Computed values

Crystal & Symmetry & Case & Functional & Remark & Substitution energy [eV] \\
\hline
B1 ScP & - & substitutional Se on the P site, on 1 of 27 sublattice sites & r2SCAN+SOC & doubtful: it includes the strain energy of another functional's geometry & -1.06 \\
Hf6PtSn & Pm-3 & Au substituting for Pt, 1 in 4 & r2SCAN meta-GGA & - & 0.91 \\
Mo & Im-3m & Ce substituting for Mo, 1 in 32 & rev-vdW-DF2 & doubtful: it includes the strain energy of another functional's geometry & 1.38 \\
kusachiite (CuBi$_2$O$_4$) & - & substitutional Zn on the Bi site, on 1 of 8 sublattice sites & DFT (PBEsol) & not the ground state; doubtful & 0.64 \\
Pb7S2Se5 & C2/m & P substituting for S, 1 in 6 & r2SCAN meta-GGA & - & 1.95 \\
Al$_7$P$_5$As$_2$ & R3m & substitutional Te on the As site (site 1 of 2), on 1 of 8 sublattice sites & DFT-LDA & doubtful: it includes the strain energy of another functional's geometry & 1.08 \\
Cu$_3$Au & P6$_3$/mmc & substitutional Co on the Cu site, on 1 of 18 sublattice sites & DFT (PBEsol) & - & 0.76 \\
AgCu2PS4 & Pmn21 & Au substituting for Ag, 1 in 4 & r2SCAN meta-GGA & - & 0.72 \\